Computed values

When the etch step (*Ge)2GeF2 + HF(g) + NH3(g) → (*Ge)GeF3 + *GeH + NH3(g) (HF breaking the Ge-Ge back bond, with NH3 as the proton's relay; once the site has reacted with 1 HF) on Ge(111), with one H on each top Ge atom (1.25 nm² cell) is calculated with r2SCAN+rVV10, the Ge–F distance of the newly created bond at the product geometry is 1.74 Å and the Ge–H distance of the newly created bond at the product geometry is 1.53 Å.